compound  space group  method  remark  result  measured
Pb2TeS  R-3m  HSE06 with spin-orbit coupling where it matters, averaged at 300 K, over all directions  -  average hole effective mass (HSE06) 0.08 m_0  -
tetragonal Fe$_{4}$Co$_{5}$  I4/mmm  r²SCAN+rVV10  -  maximum on-site magnetic moment 3.06 μ_B; saturation magnetic polarisation J$_{s}$ 2.40 T; magnitude of the spin polarisation of the Fermi-level density of states 22 %; magnetic energy difference ΔE = E$_{other}$ − E$_{FM}$ (lowest-energy other order) 71 meV per magnetic atom  -
cubic Sc$_{3}$ZrN$_{4}$  Pm$\bar{3}$m  DFT-r2SCAN  -  incompressibility 229 GPa  -
(111)-oriented cubic TaNb$_{6}$Au surface  Pm$\bar{3}$  DFT-r2SCAN  -  E$_{vac}$ − E$_{F}$ 3.78 eV  -
tetragonal PbTiO3  P4mm  DFT-r2SCAN  -  optical dielectric constant calculated with r2SCAN 5.94  electronic permittivity = 7 (300 K)
Ag2Ga2TeS3  C2  derived from HSE06, and from the study of doping limits (r²SCAN, against HSE06's band edges)  -  separation of the n-type and p-type Fermi-level pinning energies 1.16 eV  -
tetragonal Al$_{2}$CTe  I$\bar{4}$2d  DFT-HSE06  -  calculated energy band gap 1.37 eV  -
orthorhombic Ba$_{2}$WO$_{5}$  Pnma  DFT-HSE06  -  magnetic moment 0.00 Bohr magnetons per atom  -
rhombohedral Ti$_{15}$TaS$_{32}$  R$\bar{3}$m  DFT-r2SCAN  -  calculated energy band gap 0.00 eV  -
(100)-oriented monoclinic LaTaN$_{3}$ surface  P2$_{1}$/c  DFT-r2SCAN  may be polar  surface energy 1.22 J/m^2  -
orthorhombic Cu$_{8}$Hg$_{3}$Ge$_{4}$OsTe$_{8}$S$_{8}$  Imm2  DFT-r2SCAN  -  heat of formation -0.16 eV per atom  -
cubic Ba$_{7}$YO$_{8}$  Fm$\bar{3}$m  r²SCAN+rVV10  -  density 6.20 g/cc; signed distance to the hull of all other phases (positive above) 51 meV per atom; E$_{coh}$ 5.54 eV per atom; electronic DOS g(E$_{F}$) 0.17 per eV per atom  -